Calculated properties

crystal; symmetry; system; theory; remark; result
Mg2ZnO3; I4/mmm; -; DFT (LDA); -; theoretical energy gap 2.3 eV
CrO2Pd; C2/m, monoclinic; -; DFT-PBEsol; -; "cell parameter a 4.858 Å; lattice constant b 2.928 Å; length of lattice vector c 6.262 Å; ρ_calc 7.324 g/cm3; nearest-neighbor distance averaged over all atoms 1.964 Å; cell angle beta (conventional cell) 104.2 degrees"
Ba2SbI; P4/mmm; +2.4% biaxial strain in the (001) plane; revPBE+D3(BJ); without LO-TO splitting; top zone-centre optical mode 119 1/cm
NaLuAg8Sb4; C2/m; -; DFT-PBE; -; mean atomic volume 22 Å³ per atom
Cd3Zn2S5; R3m; -; PET-OMat-S (machine-learned potential); -; heat of formation -0.7 eV per atom
N2OTiZr; Cm, monoclinic; pressurized to 20 GPa; DFT-HSE06; -; theoretical minimum direct band gap 2.592 eV
CdHgS4Zn2; P-42m, tetragonal; -; DFT-PBE; -; hole effective mass (harmonic mean over directions) 0.258 m_e
AsLi6NbO8; P2, monoclinic; uniaxial strain ∥ [010]: +1%; vdW-DF-C09; -; "energy difference ΔE with respect to the unstrained lattice 0.416 meV/atom; σ (uniaxial, tension positive) 1.447 GPa"